Computed values

| Compound | Case | Theory | Remark | Result |
|---|---|---|---|---|
| C_N at the 180° domain wall parallel to (11-20) in hexagonal wurtzite AlN | armchair 180° wall, charge state -1, A = 107 Å² per defect, wall moved as a whole and held flat | r²SCAN on r²SCAN+rVV10 geometries | not checked against measurements; uncorrected for its images' field, which can attract the wall | migration barrier for the domain-wall step through the defect, easier direction 1.894 eV; barrier to the wall stepping through the defect in the less favorable direction 1.894 eV; E_a for domain-wall motion past the defect (overall, easy direction) 2.096 eV; overall energy barrier for the domain wall to pass the defect, harder direction 2.096 eV |
| Cr in place of Al at the 180° domain wall on (10-10) in wurtzite AlN | the zigzag inversion boundary IDB*, charge 0, one defect per 93 Å² of wall, wall moving held flat | r²SCAN on r²SCAN+rVV10 geometries | not checked against measurements | migration barrier for the domain-wall step through the defect, easier direction 2.824 eV; barrier to the wall stepping through the defect in the less favorable direction 3.093 eV; E_a for domain-wall motion past the defect (overall, easy direction) 3.376 eV; overall energy barrier for the domain wall to pass the defect, harder direction 3.377 eV; intrinsic domain-wall motion barrier (no defect) for the same wall area 3.110 eV |
| a proton bound to O at the 180° domain wall on (100) in tetragonal BaTiO3 | with a and b clamped to SrTiO3, charge +1, defect at (0.5, 0.5, 0) of the non-polar parent's cell, one defect per 65 Å² of wall, wall moving held flat | HSE06 on r²SCAN+rVV10 geometries | not checked against measurements; uncorrected for its images' field, which can attract the wall; may not be converged with the cell's length | migration barrier for the domain-wall step through the defect, easier direction 0.163 eV; barrier to the wall stepping through the defect in the less favorable direction 0.171 eV; E_a for domain-wall motion past the defect (overall, easy direction) 0.445 eV; overall energy barrier for the domain wall to pass the defect, harder direction 0.445 eV |
| vacancy of Pb paired with a vacancy of O at the 180° domain wall on (100) in tetragonal PbTiO3 | biaxially clamped to SrTiO3 along a and b, one defect of charge 0 per 65 Å² of wall, on sites (0, 0, 0) and (-0.5, 0, -0.5) of the nonpolar prototype cell, wall translated as a flat plane | r²SCAN on r²SCAN+rVV10 geometries | not checked against measurements | migration barrier for the domain-wall step through the defect, easier direction 0.275 eV; barrier to the wall stepping through the defect in the less favorable direction 0.636 eV; E_a for domain-wall motion past the defect (overall, easy direction) 0.602 eV; overall energy barrier for the domain wall to pass the defect, harder direction 1.038 eV; intrinsic domain-wall motion barrier (no defect) for the same wall area 0.331 eV |
| Y_Al at the 180° domain wall parallel to (10-10) in hexagonal wurtzite AlN | motion of a zigzag IDB* constrained to be planar, biaxial basal strain Δa/a = +4%, one defect (q = 0) in each 94 Å² of wall | PBEsol on r²SCAN+rVV10 geometries | not checked against measurements | migration barrier for the domain-wall step through the defect, easier direction 1.715 eV; barrier to the wall stepping through the defect in the less favorable direction 1.926 eV; E_a for domain-wall motion past the defect (overall, easy direction) 1.962 eV; overall energy barrier for the domain wall to pass the defect, harder direction 1.972 eV; intrinsic domain-wall motion barrier (no defect) for the same wall area 1.765 eV |
| Hf impurity replacing Zr at the 180° DW on (100) in the polar o-phase (Pca2_1) of ZrO2 | same tetragonal distortion in both domains, no polar-layer offset, q = 0, defect at nonpolar parent coordinates (0, 0, 0), 51 Å² of DW per defect, DW motion without O leaving its cation tetrahedron | PBEsol on r²SCAN+rVV10 geometries | not checked against measurements; the fixed cell favours places midway through a step; depends on the cell's width | migration barrier for the domain-wall step through the defect, easier direction 0.244 eV; barrier to the wall stepping through the defect in the less favorable direction 0.244 eV; E_a for domain-wall motion past the defect (overall, easy direction) 0.248 eV; overall energy barrier for the domain wall to pass the defect, harder direction 0.249 eV |
| N-site vacancy defect within a 180° ferroelectric domain wall lying in the (10-10) plane of wurtzite AlN | motion of a zigzag IDB* constrained to be planar, biaxial basal strain Δa/a = +2%, one defect (q = +1) in each 93 Å² of wall | r²SCAN+rVV10 | not checked against measurements; uncorrected for its images' field, which can attract the wall | migration barrier for the domain-wall step through the defect, easier direction 2.185 eV; barrier to the wall stepping through the defect in the less favorable direction 2.396 eV; E_a for domain-wall motion past the defect (overall, easy direction) 2.720 eV; overall energy barrier for the domain wall to pass the defect, harder direction 2.735 eV |
| Nb dopant on the Ti sublattice at the (110)-plane 180° domain wall in tetragonal PbTiO3 | coherently strained on SrTiO3, defect in the +1 charge state at (0.5, 0.5, 0.5) of the non-polar reference cell, areal defect density on the wall 1/91 Å⁻² | HSE06 on r²SCAN+rVV10 geometries | not checked against measurements; uncorrected for its images' field, which can attract the wall; may not be converged with the cell's length | migration barrier for the domain-wall step through the defect, easier direction 0.376 eV; barrier to the wall stepping through the defect in the less favorable direction 0.379 eV; E_a for domain-wall motion past the defect (overall, easy direction) 0.502 eV; overall energy barrier for the domain wall to pass the defect, harder direction 0.502 eV |
| Mg in place of Zn paired with a vacancy of O at the 180° domain wall on (21-30) in wurtzite ZnO | an IDB* with a kink every 2½ cells, whose step moves those kinks, charge 0, defect at (0.333, 0.667, 0) and (0.333, 0.667, -0.5) of the non-polar parent's cell, one defect per 89 Å² of wall | HSE06 on r²SCAN+rVV10 geometries | not checked against measurements | migration barrier for the domain-wall step through the defect, easier direction 0.133 eV; barrier to the wall stepping through the defect in the less favorable direction 0.408 eV; E_a for domain-wall motion past the defect (overall, easy direction) 0.591 eV; overall energy barrier for the domain wall to pass the defect, harder direction 1.009 eV; intrinsic domain-wall motion barrier (no defect) for the same wall area 0.486 eV |
| a vacancy of O at the 180° domain wall on (110) in polar orthorhombic (Pca21) HfO2 | with the tetragonal pattern reversed and the polar layers in register, charge +2, defect at (0.25, 0.75, 0.25) of the non-polar parent's cell, 3-fold O site, one defect per 73 Å² of wall, wall moving with oxygen crossing the cation plane | HSE06 on r²SCAN+rVV10 geometries | not checked against measurements; depends on the cell's width; uncorrected for its images' field, which can attract the wall | migration barrier for the domain-wall step through the defect, easier direction 0.274 eV; barrier to the wall stepping through the defect in the less favorable direction 1.366 eV; E_a for domain-wall motion past the defect (overall, easy direction) 1.322 eV; overall energy barrier for the domain wall to pass the defect, harder direction 1.366 eV |
| Si_Al–C_N pair at the 180° (10-10) domain wall in wurtzite AlN | zigzag inversion domain boundary (IDB*), charge state q = 0, defect at fractional coordinates (0.333, 0.667, 0) and (0.333, 0.667, -0.5) of the non-polar parent cell, one defect per 93 Å² of wall, planar wall motion | r²SCAN on r²SCAN+rVV10 geometries | not checked against measurements | migration barrier for the domain-wall step through the defect, easier direction 2.353 eV; barrier to the wall stepping through the defect in the less favorable direction 3.412 eV; E_a for domain-wall motion past the defect (overall, easy direction) 3.305 eV; overall energy barrier for the domain wall to pass the defect, harder direction 3.995 eV; intrinsic domain-wall motion barrier (no defect) for the same wall area 3.110 eV |
| complex of substitutional magnesium on the titanium site and one oxygen vacancy at a (100) 180° domain wall in tetragonal PbTiO3 | biaxially clamped to SrTiO3 along a and b, one defect of charge 0 per 65 Å² of wall, on sites (0.5, 0.5, 0.5) and (0.5, 0, 0.5) of the nonpolar prototype cell, wall translated as a flat plane | HSE06 on r²SCAN+rVV10 geometries | not checked against measurements; may not be converged with the cell's length | migration barrier for the domain-wall step through the defect, easier direction 0.161 eV; barrier to the wall stepping through the defect in the less favorable direction 0.161 eV; E_a for domain-wall motion past the defect (overall, easy direction) 0.938 eV; overall energy barrier for the domain wall to pass the defect, harder direction 0.939 eV; intrinsic domain-wall motion barrier (no defect) for the same wall area 0.402 eV |
| N-site vacancy defect within a 180° ferroelectric domain wall lying in the (10-10) plane of wurtzite GaN | inversion boundary IDB* with zigzag structure, defect with q = +3, periodic wall area 99 Å² per defect, wall moved without bending | LDA on r²SCAN+rVV10 geometries | not checked against measurements; one structure has almost no gap; uncorrected for its images' field, which can attract the wall | migration barrier for the domain-wall step through the defect, easier direction 2.304 eV; barrier to the wall stepping through the defect in the less favorable direction 3.033 eV; E_a for domain-wall motion past the defect (overall, easy direction) 3.939 eV; overall energy barrier for the domain wall to pass the defect, harder direction 3.943 eV |
| Sr impurity replacing Hf at the 180° DW on (100) in the polar o-phase (Pca2_1) of HfO2 | with the tetragonal pattern reversed and the polar layers in register, charge -2, defect at (0, 0, 0) of the non-polar parent's cell, one defect per 51 Å² of wall, wall moving with oxygen crossing the cation plane | r²SCAN+rVV10 | not checked against measurements; uncorrected for its images' field, which can attract the wall | migration barrier for the domain-wall step through the defect, easier direction 0.076 eV; barrier to the wall stepping through the defect in the less favorable direction 0.328 eV; E_a for domain-wall motion past the defect (overall, easy direction) 0.486 eV; overall energy barrier for the domain wall to pass the defect, harder direction 0.536 eV |
| Ta impurity replacing Hf at the 180° DW on (010) in the polar o-phase (Pca2_1) of HfO2 | Pbca-like wall, tetragonal mode reversed, polar layers in registry, charge state +1, defect at (0, 0, 0) in the nonpolar parent cell, one defect per 53 Å² of wall, wall motion with O passing through the cation plane | PBEsol on r²SCAN+rVV10 geometries | not checked against measurements; uncorrected for its images' field, which can attract the wall | migration barrier for the domain-wall step through the defect, easier direction 0.900 eV; barrier to the wall stepping through the defect in the less favorable direction 0.908 eV; E_a for domain-wall motion past the defect (overall, easy direction) 0.934 eV; overall energy barrier for the domain wall to pass the defect, harder direction 0.934 eV |
| protonic defect bonded to O at the (100) 180° domain wall of ferroelectric orthorhombic HfO2 (space group Pca2₁) | DW type: tetragonal pattern conserved with no polar-layer offset, charge: +1, defect position in nonpolar parent cell: (0.25, 0.75, 0.25), site: 3-fold O, DW area per defect: 51 Å², DW motion: O stays in its cation tetrahedron | r²SCAN on r²SCAN+rVV10 geometries | not checked against measurements; the fixed cell favours places midway through a step; depends on the cell's width; a lower path may be missing; uncorrected for its images' field, which can attract the wall | migration barrier for the domain-wall step through the defect, easier direction 0.610 eV; barrier to the wall stepping through the defect in the less favorable direction 0.691 eV; E_a for domain-wall motion past the defect (overall, easy direction) 0.707 eV; overall energy barrier for the domain wall to pass the defect, harder direction 0.715 eV |
| a vacancy of O at the 180° domain wall on (11-20) in R3c LiNbO3 | the Y wall, charge +2, defect at (0.875, 0.25, 0.625) of the non-polar parent's rhombohedral cell, one defect per 82 Å² of wall | PBEsol on r²SCAN+rVV10 geometries | not checked against measurements; uncorrected for its images' field, which can attract the wall | migration barrier for the domain-wall step through the defect, easier direction 0.016 eV; barrier to the wall stepping through the defect in the less favorable direction 0.048 eV; E_a for domain-wall motion past the defect (overall, easy direction) 0.283 eV; overall energy barrier for the domain wall to pass the defect, harder direction 0.328 eV |
| proton bound to O at the 180° domain wall on (11-20) in R3c LiNbO3 | wall of Y type, charge +1, defect at (0.875, 0.25, 0.625) in the non-polar parent phase's rhombohedral cell, coverage of one defect per 82 Å² of wall | LDA on r²SCAN+rVV10 geometries | not checked against measurements; uncorrected for its images' field, which can attract the wall | migration barrier for the domain-wall step through the defect, easier direction 0.022 eV; barrier to the wall stepping through the defect in the less favorable direction 0.112 eV; E_a for domain-wall motion past the defect (overall, easy direction) 0.613 eV; overall energy barrier for the domain wall to pass the defect, harder direction 0.669 eV |
| Mg_Al at the 180° domain wall parallel to (10-10) in hexagonal wurtzite AlN | inversion boundary IDB* with zigzag structure, defect with q = -1, periodic wall area 93 Å² per defect, wall moved without bending | r²SCAN on r²SCAN+rVV10 geometries | not checked against measurements; uncorrected for its images' field, which can attract the wall | migration barrier for the domain-wall step through the defect, easier direction 3.019 eV; barrier to the wall stepping through the defect in the less favorable direction 3.221 eV; E_a for domain-wall motion past the defect (overall, easy direction) 3.221 eV; overall energy barrier for the domain wall to pass the defect, harder direction 3.252 eV |
| Al in place of Hf at the 180° domain wall on (100) in polar orthorhombic (Pca21) HfO2 | with the tetragonal pattern kept and the polar layers in register, charge -1, defect at (0, 0, 0) of the non-polar parent's cell, one defect per 51 Å² of wall, wall moving with oxygen staying in its cation tetrahedron | r²SCAN on r²SCAN+rVV10 geometries | not checked against measurements; the fixed cell favours places midway through a step; depends on the cell's width; uncorrected for its images' field, which can attract the wall | migration barrier for the domain-wall step through the defect, easier direction 0.192 eV; barrier to the wall stepping through the defect in the less favorable direction 0.195 eV; E_a for domain-wall motion past the defect (overall, easy direction) 0.387 eV; overall energy barrier for the domain wall to pass the defect, harder direction 0.398 eV |
| Ti impurity replacing Zr at the 180° DW on (010) in the polar o-phase (Pca2_1) of ZrO2 | Pbca-like wall, tetragonal mode reversed, polar layers in registry, charge state 0, defect at (0, 0, 0) in the nonpolar parent cell, one defect per 54 Å² of wall, wall motion with O passing through the cation plane | PBEsol on r²SCAN+rVV10 geometries | not checked against measurements | migration barrier for the domain-wall step through the defect, easier direction 0.559 eV; barrier to the wall stepping through the defect in the less favorable direction 0.572 eV; E_a for domain-wall motion past the defect (overall, easy direction) 0.702 eV; overall energy barrier for the domain wall to pass the defect, harder direction 0.702 eV; intrinsic domain-wall motion barrier (no defect) for the same wall area 0.650 eV |
| Si in place of Al at the 180° domain wall on (10-10) in wurtzite AlN | the zigzag inversion boundary IDB*, at +2% biaxial strain across the polar axis, charge +1, one defect per 93 Å² of wall, wall moving held flat | HSE06 on r²SCAN+rVV10 geometries | not checked against measurements; uncorrected for its images' field, which can attract the wall | migration barrier for the domain-wall step through the defect, easier direction 3.006 eV; barrier to the wall stepping through the defect in the less favorable direction 3.149 eV; E_a for domain-wall motion past the defect (overall, easy direction) 3.070 eV; overall energy barrier for the domain wall to pass the defect, harder direction 3.149 eV |
| Sr dopant on the Ba sublattice at the (100)-plane 180° domain wall in tetragonal BaTiO3 | under SrTiO3 epitaxial constraint on a and b, charge state 0, defect at (0, 0, 0) in paraelectric-cell coordinates, wall area per defect 65 Å², wall advancing as a flat plane | r²SCAN on r²SCAN+rVV10 geometries | not checked against measurements | migration barrier for the domain-wall step through the defect, easier direction 0.295 eV; barrier to the wall stepping through the defect in the less favorable direction 0.330 eV; E_a for domain-wall motion past the defect (overall, easy direction) 0.330 eV; overall energy barrier for the domain wall to pass the defect, harder direction 0.330 eV; intrinsic domain-wall motion barrier (no defect) for the same wall area 0.312 eV |
| La in place of Hf paired with a vacancy of O at the 180° domain wall on (010) in polar orthorhombic (Pca21) Hf0.5Zr0.5O2 | with the tetragonal pattern reversed and the polar layers in register, which is locally Pbca, cations ordered in planes that alternate along c, charge +1, defect at (0, 0, 0) and (0.25, -0.25, -0.25) of the non-polar parent's cell, 3-fold O site, one defect per 53 Å² of wall, wall moving with oxygen crossing the cation plane | r²SCAN on r²SCAN+rVV10 geometries | not checked against measurements; the defect partly reverses its neighbours; the defect changes its form as the wall passes; a layer can be half reversed, so the wall's places are only nominal; a lower path may be missing; a lower form on the path isn't counted; a well on the path isn't counted; an upper bound; uncorrected for its images' field, which can attract the wall | migration barrier for the domain-wall step through the defect, easier direction 1.271 eV; barrier to the wall stepping through the defect in the less favorable direction 1.523 eV |
| B_Al at the 180° domain wall parallel to (21-30) in hexagonal wurtzite AlN | defect of charge 0, one per 82 Å² of domain wall, +2% biaxial strain at right angles to the polar axis, IDB* advancing by moving its pre-existing kinks (one every 2½ cells) | HSE06 on r²SCAN+rVV10 geometries | not checked against measurements | migration barrier for the domain-wall step through the defect, easier direction 0.648 eV; barrier to the wall stepping through the defect in the less favorable direction 0.652 eV; E_a for domain-wall motion past the defect (overall, easy direction) 0.973 eV; overall energy barrier for the domain wall to pass the defect, harder direction 0.974 eV; intrinsic domain-wall motion barrier (no defect) for the same wall area 0.824 eV |
| Sc_Al at the 180° domain wall parallel to (11-20) in hexagonal wurtzite AlN | armchair 180° wall, charge state 0, A = 107 Å² per defect, wall moved as a whole and held flat | LDA on r²SCAN+rVV10 geometries | not checked against measurements | migration barrier for the domain-wall step through the defect, easier direction 1.771 eV; barrier to the wall stepping through the defect in the less favorable direction 1.772 eV; E_a for domain-wall motion past the defect (overall, easy direction) 2.039 eV; overall energy barrier for the domain wall to pass the defect, harder direction 2.039 eV; intrinsic domain-wall motion barrier (no defect) for the same wall area 1.946 eV |
| Y in place of Hf at the 180° domain wall on (010) in polar orthorhombic (Pca21) HfO2 | with the tetragonal pattern reversed and the polar layers in register, which is locally Pbca, charge -1, defect at (0, 0, 0) of the non-polar parent's cell, one defect per 53 Å² of wall, wall moving with oxygen crossing the cation plane | r²SCAN on r²SCAN+rVV10 geometries | not checked against measurements; uncorrected for its images' field, which can attract the wall | migration barrier for the domain-wall step through the defect, easier direction 0.962 eV; barrier to the wall stepping through the defect in the less favorable direction 0.997 eV; E_a for domain-wall motion past the defect (overall, easy direction) 0.962 eV; overall energy barrier for the domain wall to pass the defect, harder direction 0.997 eV |
| Si_Hf + V_O complex at the (010)-plane 180° domain wall in Pca2₁ orthorhombic Hf0.5Zr0.5O2 | Pbca-like DW, reversed tetragonal mode, in-register polar layers, c-layered cations, q = 0, pair at nonpolar parent positions (0, 0, 0) and (0.25, -0.25, 0.25), O site (CN = 3), A_DW = 53 Å² per pair, DW motion via the through-cation-plane O path | r²SCAN on r²SCAN+rVV10 geometries | not checked against measurements; the defect partly reverses its neighbours; a lower path may be missing; an upper bound | migration barrier for the domain-wall step through the defect, easier direction 0.418 eV; barrier to the wall stepping through the defect in the less favorable direction 0.984 eV; E_a for domain-wall motion past the defect (overall, easy direction) 1.721 eV; overall energy barrier for the domain wall to pass the defect, harder direction 1.721 eV |
| Ta_Al at the 180° domain wall parallel to (10-10) in hexagonal wurtzite AlN | inversion boundary IDB* with zigzag structure, defect with q = +2, periodic wall area 93 Å² per defect, wall moved without bending | r²SCAN on r²SCAN+rVV10 geometries | not checked against measurements; uncorrected for its images' field, which can attract the wall | migration barrier for the domain-wall step through the defect, easier direction 2.622 eV; barrier to the wall stepping through the defect in the less favorable direction 2.807 eV; E_a for domain-wall motion past the defect (overall, easy direction) 3.244 eV; overall energy barrier for the domain wall to pass the defect, harder direction 3.324 eV |
| S impurity replacing O at the 180° DW on (010) in the polar o-phase (Pca2_1) of Hf0.5Zr0.5O2 | Pbca-type DW (tetragonal-mode reversal, no polar-layer shift), alternating (001) cation planes, charge state 0, 3-coordinate O site at (0.25, 0.75, 0.25) of the nonpolar parent, 53 Å² of DW per defect, DW migration with O crossing the cation plane | r²SCAN on r²SCAN+rVV10 geometries | not checked against measurements | migration barrier for the domain-wall step through the defect, easier direction 0.706 eV; barrier to the wall stepping through the defect in the less favorable direction 0.707 eV; E_a for domain-wall motion past the defect (overall, easy direction) 0.835 eV; overall energy barrier for the domain wall to pass the defect, harder direction 0.836 eV; intrinsic domain-wall motion barrier (no defect) for the same wall area 0.774 eV |
| Mg_Ga–O_N pair at the 180° (10-10) domain wall in wurtzite GaN | zigzag inversion domain boundary (IDB*), charge state q = 0, defect at fractional coordinates (0.333, 0.667, 0) and (0.333, 0.667, -0.5) of the non-polar parent cell, one defect per 99 Å² of wall, planar wall motion | r²SCAN+rVV10 | not checked against measurements | migration barrier for the domain-wall step through the defect, easier direction 3.238 eV; barrier to the wall stepping through the defect in the less favorable direction 3.260 eV; E_a for domain-wall motion past the defect (overall, easy direction) 3.529 eV; overall energy barrier for the domain wall to pass the defect, harder direction 3.918 eV; intrinsic domain-wall motion barrier (no defect) for the same wall area 3.439 eV |
| Zr dopant on the Ti sublattice at the (100)-plane 180° domain wall in tetragonal PbTiO3 | under SrTiO3 epitaxial constraint on a and b, charge state 0, defect at (0.5, 0.5, 0.5) in paraelectric-cell coordinates, wall area per defect 145 Å², wall advancing as a flat plane | r²SCAN on r²SCAN+rVV10 geometries | not checked against measurements | migration barrier for the domain-wall step through the defect, easier direction 0.638 eV; barrier to the wall stepping through the defect in the less favorable direction 0.638 eV; E_a for domain-wall motion past the defect (overall, easy direction) 0.868 eV; overall energy barrier for the domain wall to pass the defect, harder direction 0.868 eV; intrinsic domain-wall motion barrier (no defect) for the same wall area 0.783 eV |